Calculated properties

Task: estimate the r2SCAN result for KYZr2Te6 (P-31m, No. 162).
Answer: net moment 0.00 μB per atom

Q: What does the bands' velocities (r2SCAN, with PBEsol's spin-orbit correction) give for Pt7Se8 (P-3m1) (spin-orbit: if heavy)?
A: The plasma energy in r2SCAN, with any correction for spin-orbit coupling is 3.69 eV.

Task: estimate the r2SCAN result for MnPo (P63/mmc, No. 194).
Answer: largest atomic moment 4.42 μB, magnetisation 0.00 T and lead of parallel spins over the best other order -122 meV per magnetic atom

Q: What does Meep, on r2SCAN+rVV10 with the gap of G0W0 from r2SCAN give for Mg3Se4 (P-3m1, No. 164) (gap: G0W0, wavelength: 193, period: 100, width: 30, height: 150)?
A: The wire-grid extinction ratio at 193 nm is 35.8 dB and the wire-grid transmittance at 193 nm is 13 %.

Q: What does HSE06 give for BaSrCu4O8 (Cmmm, No. 65)?
A: The theoretical band gap is 2.60 eV.

Q: What does an optimally tuned hybrid (PBE-based) give for ScAl2N3 (Cmc21, No. 36)?
A: The theoretical excess of the least direct gap over the band gap, by the optimally tuned hybrid is 0.00 eV, the tuned share of exact exchange at short range is 25.6 % and the spread of the Wannier function that it's tuned on is 1.51 Å².

Task: estimate the r2SCAN+rVV10 result for NaMgP7 (P213, No. 198).
Answer: density 2.26 g/cm³, energy above competing phases 48 meV/atom and cohesive energy 3.42 eV/atom

Q: What does r2SCAN give for the (21-1) surface of Os8Al4Ge3Si6 (C2/c)?
A: The surface energy is 2.22 J/m².

Q: What does evGW0 from r2SCAN give for TeSe (P3221, No. 154)?
A: The least direct gap by evGW0 is 1.31 eV.
In the lab, Se0.5Te0.5 (alloy, P3121) shows an optical gap of 0.75 eV (approximate, nominal composition, optical absorption).

Q: What does r2SCAN give for Mg3GeN (Pm-3m, No. 221)?
A: The ratio of the second-greatest to the greatest of the three principal plasma energies is 1, the share of sunlight that a flat surface absorbs is 49 %, the transmittance of daylight through a film 200 nm thick is 3 %, the plasmonic quality −ε1/ε2 at 555 nm is 0.00, the reflectance at 555 nm is 14 % and the contrast of the reflectance between polarisations at 555 nm is 0 points.

Q: What does r2SCAN give for Hf2Zr2CN3 (R-3m, No. 166)?
A: The density is 10.18 g/cm³, the energy above competing phases is 49 meV/atom, the cohesive energy is 7.47 eV/atom and the states at Fermi level is 0.29 per eV per atom.

Task: estimate the HSE06 result for LaHS (P63/mmc, No. 194).
Answer: theoretical band gap 3.15 eV